| formula | symmetry | case | method | remark | solution energy (Ti-rich, Al from bulk Al) [eV] | solution energy (B-rich, Al from bulk Al) [eV] |
|---|---|---|---|---|---|---|
| TiB2 | P6/mmm | Al on Ti's site, rich limits set by the pure elements or spontaneous vacancies, ignoring other compounds | r²SCAN | not checked against measurements; may not be converged with the cell's size | 3.44 | 0.07 |